Q: What does PBEsol give for the V-Cr-Ru compound V2CrRu9 (#123)?
A: The D(E) averaged from about 0.4 eV below to about 0.4 eV above EF is 1.116 states/eV per atom, the Hill-averaged shear modulus GH is 163.8 GPa, the Young's modulus (Voigt–Reuss–Hill average) is 418.0 GPa, the elastic stiffness c11 is 458.9 GPa, the elastic stiffness c12 is 238.5 GPa and the elastic stiffness c13 is 238.7 GPa.

Task: estimate the optB86b-vdW result for HfZrCN (P4mm).
Answer: D(E) averaged from about 0.2 eV below to about 0.2 eV above EF 0.209 states/eV per atom